DFT results

Ag4BrCl3 (space group No. 221) | r2SCAN, averaged at 300 K | mean hole effective mass m_h*: 0.778 mₑ
KCrF3 (space group I4/mcm) | r2SCAN+rVV10, averaged at 300 K | mean hole effective mass m_h*: 3.41 mₑ
CdISbSe2 (space group No. 12) | r2SCAN+rVV10, averaged at 300 K | mean hole effective mass m_h*: 0.795 mₑ
Br4Cd3S4Sb2 (space group No. 12) | r2SCAN+D4, averaged at 300 K | mean hole effective mass m_h*: 3.52 mₑ
ferroelectric lithium metaniobate | r2SCAN, averaged at 300 K | mean hole effective mass m_h*: 3.73 mₑ
Ag2Br6Te (space group No. 12) | r2SCAN+rVV10, averaged at 300 K | mean hole effective mass m_h*: 2.18 mₑ
Al2GeO6Zn (space group No. 146) | r2SCAN, averaged at 300 K | mean hole effective mass m_h*: 2.43 mₑ
GePtTe (space group No. 29) | r2SCAN+D4, averaged at 300 K | mean hole effective mass m_h*: 0.23 mₑ
BeCd2O3 (space group No. 36) | a calculation of effective masses (r2SCAN on HSE06's structure, without spin-orbit coupling) | mean hole effective mass m_h*: 1.62 mₑ | conduction-band density of states effective mass: 0.26 mₑ | lightest principal electron mass: 0.25 mₑ | maximum directional electron effective mass: 0.31 mₑ | interband spacing to the next-higher band at the electron band edge: 4.01 eV | valence-band DOS effective mass: 3.81 mₑ
AlTe (space group P63/mmc) | r2SCAN, averaged at 300 K | mean hole effective mass m_h*: 0.39 mₑ
Ba2NbO6Tl (space group No. 225) | a calculation of effective masses (r2SCAN on HSE06's structure, without spin-orbit coupling) | mean hole effective mass m_h*: 0.75 mₑ | conduction-band density of states effective mass: 0.70 mₑ | lightest principal electron mass: 0.34 mₑ | maximum directional electron effective mass: 0.34 mₑ | interband spacing to the next-higher band at the electron band edge: 1.28 eV | valence-band DOS effective mass: 8.64 mₑ
LaSe2Tl (space group No. 227) | r2SCAN+rVV10, averaged at 300 K | mean hole effective mass m_h*: 0.46 mₑ
LiCaSb (space group Pnma) | r2SCAN, averaged at 300 K | mean hole effective mass m_h*: 0.31 mₑ
InSeBr (space group Pmn21) | r2SCAN+rVV10, averaged at 300 K | mean hole effective mass m_h*: 1.77 mₑ
GeLi2PbS4 (space group No. 121) | r2SCAN+rVV10, averaged at 300 K | mean hole effective mass m_h*: 0.62 mₑ
SiTeS (space group Cc) | r2SCAN+rVV10, averaged at 300 K | mean hole effective mass m_h*: 0.69 mₑ
Ag3PSe4 (space group No. 31) | r2SCAN, averaged at 300 K | mean hole effective mass m_h*: 1.14 mₑ
β-bismuth(I) iodide (space group No. 12) | r2SCAN+D4, averaged at 300 K | mean hole effective mass m_h*: 0.83 mₑ
As3Mg5SbSr (space group No. 156) | r2SCAN+rVV10, averaged at 300 K | mean hole effective mass m_h*: 0.93 mₑ
CdCu2O2 (space group No. 21) | r2SCAN, averaged at 300 K | mean hole effective mass m_h*: 0.587 mₑ
BaAg2Se2 (space group I4/mmm) | r2SCAN+rVV10, averaged at 300 K | mean hole effective mass m_h*: 0.92 mₑ
lanthanum stannate (space group No. 227) | r2SCAN, averaged at 300 K | mean hole effective mass m_h*: 1.97 mₑ
LiNbO3-type zinc metatitanate | a calculation of effective masses (r2SCAN on HSE06's structure, without spin-orbit coupling) | mean hole effective mass m_h*: 2.642 mₑ | conduction-band density of states effective mass: 14.583 mₑ | lightest principal electron mass: 2.25 mₑ | maximum directional electron effective mass: 3.73 mₑ | interband spacing to the next-higher band at the electron band edge: 0.28 eV | valence-band DOS effective mass: 4.283 mₑ
AuAlO2 (space group R-3m) | r2SCAN, averaged at 300 K | mean hole effective mass m_h*: 0.55 mₑ